{"compound": "Co4Ge4V3W", "space_group": "No. 6", "method": "BLYP", "remark": "doubtful: it includes the strain energy of another functional's geometry", "energy of mixing from VCoGe and WCoGe in the Pnma structure [meV/atom]": -1.861}